Calculated properties

thermal atomic layer deposition of W on W(110) using WH2Cp2 followed by O₃, doses: 10 Pa for 2 s then 100 Pa for 10 s, with 5 s purges | a mean-field microkinetic model on optB88-vdW//rev-vdW-DF2 (worse than guessing on published processes) (remark: this model missed its lab check; the growth of metal is probably false, as such processes give oxides; the precursor already loosens a ligand as it lands; the model has no sink for the precursor's carbon, so any that stays limits growth; saturation is unsure, as dense layers rebuild the surface; self-limited growth, with solid W17O47 favoured) | net W GPC at 300 °C: 1.8 atoms/nm²